Computed values

Calculations on the reaction Mo(C6H6)2 → Mo(C6H6)* + C6H6 on TiN(111) with θ(O) = 1 at the next N sites and θ(H) = 1/3 on top of the O (0.93 nm² periodic slab, gas held at 10 Pa) with transition-state theory on optB88-vdW//r2SCAN+rVV10 (remark: not checked against measurements; a structure isn't fully relaxed) yield an EA (Arrhenius) for volatile product desorption at 250 °C of 0.45 eV and a 250 °C desorption rate constant of the gaseous product, as log10(k/s⁻¹) of 11.5. With optB88-vdW//r2SCAN+rVV10, we obtain for the reaction HfI4 → HfI3* + I* at a full inhibitor layer of aniline (bound by aniline → C6H6N* + ½ H2; 2.7 per nm²) on pristine W(110) (cell footprint 1.48 nm²) (remark: not checked against measurements) a reaction energy with the products still adsorbed, referenced to the separated reactants of -1.36 eV. With transition-state theory on rev-vdW-DF2//r2SCAN+rVV10, we obtain for the reaction HfCp2Me2 → Hf(C5H5)2Me* + Me* (HfCp2Me2 = bis(cyclopentadienyl)dimethylhafnium) at a full inhibitor layer of pyridine (bound by pyridine → C5H4N* + ½ H2; 4.7 per nm²), less one molecule per cell, on pristine Cu(111) (1.48 nm² periodic slab, gas held at 10 Pa) (remark: not checked against measurements; from a constrained structure, not a true saddle; its electronic state is in doubt; the product can fall back, so it assumes a further step that takes 1 s; with estimated vibrations) a log10 of the net rate per site in s⁻¹ at 150 °C, for this reaction in the absence of competing ones of -19.6, a log10 of the net rate per site in s⁻¹ at 250 °C, for this reaction in the absence of competing ones of -18.5 and a log10 of the net rate per site in s⁻¹ at 350 °C, for this reaction in the absence of competing ones of -17.8. With transition-state theory on optB88-vdW//r2SCAN+rVV10, we obtain for the reaction [C6H5N]H* + Hf(NEtMe)4 → [C6H5N]Hf(NEtMe)3* + HNEtMe (Hf(NEtMe)4 = tetrakis(ethylmethylamido)hafnium) at a full inhibitor layer of aniline (bound by aniline → C6H6N* + ½ H2; 1.9 per nm²) on bare Ru(0001) (1.57 nm² cell, gas at 10 Pa) (remark: not checked against measurements; with estimated vibrations) a 250 °C desorption rate constant of the gaseous product, as log10(k/s⁻¹) of 11.1. Calculations on HfCl4 adsorbed on dried amorphous SiO2, with strained, exposed Si and 1.4 free OH per nm² (1.45 nm² cell, gas at 10 Pa) with transition-state theory on ωB97M-V//r2SCAN+rVV10 (remark: not checked against measurements; one patch of a glass that a learned potential made; the slab has a lower form) yield a log10 of the equilibrium site occupancy (fraction of sites) by the intact molecule at 250 °C, neglecting reactions of -1.6. Calculations on the reaction O-H* + MoO2Cl2 → O-MoO2Cl* + HCl at a full inhibitor layer of butylphosphonic acid (bound by BuPO3H2 → PC4H10O3* + H*; 2.8 per nm²), less one molecule per cell, on wurtzite CoO(0001) with 5.7 bridging OH per nm² (a model of native cobalt oxide) (cell footprint 1.40 nm²) with optB88-vdW//r2SCAN+rVV10 (remark: not checked against measurements; this method nearly closes the oxide's gap) yield an apparent activation energy relative to the separated reactants of -1.38 eV, an activation energy from the adsorbed state of 0.72 eV, a change in transition-state energy due to the inhibitor (inhibited − uninhibited, most favorable site on each) of 0.05 eV, a reaction energy with the products still adsorbed, referenced to the separated reactants of -1.54 eV and a net reaction energy with reactants and products at infinite separation of -1.10 eV. With transition-state theory on ωB97M-V//r2SCAN+rVV10, we obtain for the reaction O-H* + GaMe3 → O-GaMe2* + CH4 (GaMe3 = trimethylgallium) at a full inhibitor layer of aniline (bound by aniline + OH* → C6H6N* + H2O; 4.2 per nm²), less one molecule per cell, on a-HfO2 (6.7 OH/nm²) (1.19 nm² periodic slab, gas held at 10 Pa) (remark: not checked against measurements; one patch of a glass that a learned potential made; with estimated vibrations) a log10 of the net rate per site in s⁻¹ at 150 °C, for this reaction in the absence of competing ones of -1.1, a log10 of the net rate per site in s⁻¹ at 250 °C, for this reaction in the absence of competing ones of -1.6 and a log10 of the net rate per site in s⁻¹ at 350 °C, for this reaction in the absence of competing ones of -1.8. With RPBE//r2SCAN+rVV10, we obtain for bis(ethylcyclopentadienyl)ruthenium adsorbed on disordered RuO2 layer on Ru(0001), with 3.8 OH per nm² (a model of ruthenium's native oxide) (1.57 nm² cell) (remark: not checked against measurements; its electronic state is in doubt; one patch of a glass that a learned potential made) a molecular adsorption energy (negative if bound) of 0.52 eV.